SevenNet-l3i5 (machine-learned potential) predicts that rhombohedral NbCr₂C₂ (space group R-3m) (remark: without LO-TO splitting) has a highest Γ-point phonon frequency of 687 1/cm. optPBE-vdW predicts that Co4P4Se3S (space group R3) (remark: doubtful) has an electron effective mass m* of 5.32 m₀. HSE predicts that monoclinic MgGe₄Se₅ (space group C2/m) has an enthalpy of formation of -0.38 eV/atom. r²SCAN predicts that CaMn2Si2N (space group I4/mmm) (remark: not the ground state) has a lowest zone-centre optic mode frequency (negative when imaginary) of 139.2 1/cm. GGA-PBEsol predicts that trigonal MgAu₃In₂ (space group P-3m1) (remark: doubtful: it relaxed to a cell whose proportions differ from the given one's by over 8%) has an average volume per atom of 18.9 A^3/atom. GAM predicts that La3SbBiAs (space group C2/c) (at 2 GPa) has a density of electronic states g(E) within roughly 0.4 eV on either side of the Fermi level of 0.336 states/eV per atom. r²SCAN predicts that tetragonal Cu₂InGaSe₄ (space group I-42m) has an average volume per atom of 23.1 A^3/atom. mBJ predicts that trigonal Na₂ThSb₂ (space group P-3m1) has a calculated direct gap Eg,dir of 1.548 eV. GGA-PBEsol gives triclinic CsSnS₃ (space group P-1) an ε∞ (isotropic average) of 5.003 and a direction-averaged n(0) of 2.237. HSE gives Sr4N2HCl (space group R-3m) an average volume per atom of 21.4 A^3/atom. WC gives RbNa2CuO2 (space group I4/mmm) a calculated energy gap of 1.61 eV. HISS predicts that BaSrCa2P2O (space group I4mm) (+0.5% uniaxial strain along [001]) has a lowest zone-centre optic mode frequency (negative when imaginary) of 84.35 1/cm. r²SCAN gives Rb3AuCl2 (space group Immm) an average volume per atom of 38.1 A^3/atom. r2SCAN+D3(BJ) gives rhombohedral HfZrSnS₆ (space group R3) (at a pressure of 1 GPa) an average volume per atom of 22.2 A^3/atom. r2SCAN+D3(BJ) gives triclinic WSCl₄ (space group P-1) an enthalpy of formation of -1.04 eV/atom. r²SCAN predicts that orthorhombic CdZn₄Se₃Te₂ (space group Imm2) (remark: without LO-TO splitting) has a highest Γ-point phonon frequency of 220 1/cm.